MACE-MPA-0 (machine-learned potential) run on Ti₂AlAg in P4/mmm, tetragonal finished: lowest zone-center optical phonon frequency (negative if imaginary) = 138.2 cm⁻¹
r2SCAN meta-GGA run on A15 Fe, biaxially strained by +2.4% in the (001) plane finished: lowest zone-center optical phonon frequency (negative if imaginary) = 82.21 cm⁻¹
HSE06 hybrid DFT run on ordered Ga₀.₇₅Al₀.₂₅P₀.₅Sb₀.₅ in Cmm2, orthorhombic finished: lowest zone-center optical phonon frequency (negative if imaginary) = 71.34 cm⁻¹
PET-MAD-S 1.6+D3(BJ) (machine-learned potential) run on ordered RbCd₀.₅Zn₀.₅Sb in P6̄m2, hexagonal finished: lowest zone-center optical phonon frequency (negative if imaginary) = 40.28 cm⁻¹